Simulation summary

Calculations on pyrite PtP2 with PBEsol yield a theoretical lowest direct bandgap of 1.555 eV.